Calculated properties

monoclinic Mg(SeCN)2 (space group C2/m) / r2SCAN+rVV10 / crystal density: 2.89 g/cm3 / decomposition energy (negative if stable): 287 meV per atom / atomisation energy per atom: 4.77 eV/atom
Na2HgSnTe4 (space group I-42m) / HSE06 with spin-orbit coupling / HSE06+SOC band gap: 0.57 eV / E_inv (HSE06, negative for inverted bands): 0.86 eV / topological energy gap from the HSE06 hybrid functional: 0.00 eV
NaVWO6 (space group P1) / HSE06 / calculated band-gap energy: 3.12 eV
tetragonal CsLi2BaCl5 (space group P4/mmm) / HSE06 / calculated minimum direct energy gap: 6.39 eV
hexagonal ThMgGa (space group P-62m) / r2SCAN / crystal density: 7.48 g/cm3 / decomposition energy (negative if stable): 48 meV per atom / atomisation energy per atom: 3.89 eV/atom / density of states at the Fermi level: 0.78 per eV per atom
orthorhombic KLaCdAs2 (space group Cmc2_1) / HSE06 / calculated minimum direct energy gap: 1.35 eV
hexagonal YZnSi (space group P6_3/mmc) / r2SCAN / mean absorption cross section per unit volume of a small sphere in water at wavelengths from 700 to 1350 nm: 6.9 μm² per μm³ / mean absorption cross section per unit volume of a small sphere in water at wavelengths from 400 to 700 nm: 14.6 μm² per μm³
Rb2W4O13 (space group P6) / r2SCAN (remark: without LO-TO splitting) / ω_max(Γ): 990 1/cm